r2SCAN run on La2Ni2GeSi (P4mm, No. 99) finished: mean Bader charge (La) = 1.28 e, mean Bader charge (Ni) = -0.48 e, mean Bader charge (Ge) = -0.91 e, mean Bader charge (Si) = -0.71 e
r2SCAN run on CaYIrGe2 (C2/m, No. 12) finished: mean Bader charge (Ca) = 1.36 e, mean Bader charge (Y) = 1.72 e, mean Bader charge (Ir) = -1.54 e, mean Bader charge (Ge) = -0.77 e
r2SCAN run on Ti3Pd3GeSi2 (P-62m, No. 189) finished: mean Bader charge (Ti) = 1.46 e, mean Bader charge (Pd) = -1.00 e, mean Bader charge (Ge) = -0.30 e, mean Bader charge (Si) = -0.53 e
r2SCAN run on La3MgIn12 (P4/mmm, No. 123) finished: mean Bader charge (La) = 1.24 e, mean Bader charge (Mg) = 1.48 e, mean Bader charge (In) = -0.43 e